Calculated properties

Ba3CrO6 in Cmc21; GLLB-SC; computed Eg,dir − Eg (GLLB-SC) 0.01 eV
strontium pyroborate (Sr2B2O5) in P21/c; GLLB-SC; computed Eg,dir − Eg (GLLB-SC) 0.00 eV
Ba3P6Si4 in P21/m; GLLB-SC; computed Eg,dir − Eg (GLLB-SC) 0.00 eV
O2Rb2Zn in Ibam; GLLB-SC; computed Eg,dir − Eg (GLLB-SC) 0.00 eV
wurtzite BeO in P63mc; GLLB-SC; computed Eg,dir − Eg (GLLB-SC) 0.00 eV
Cd2MgTe3 in Cc; GLLB-SC; computed Eg,dir − Eg (GLLB-SC) 0.00 eV
monoclinic wolframite scandium niobate; GLLB-SC; computed Eg,dir − Eg (GLLB-SC) 0.05 eV
AgMg2AlTe4 in I-42m; GLLB-SC; computed Eg,dir − Eg (GLLB-SC) 0.00 eV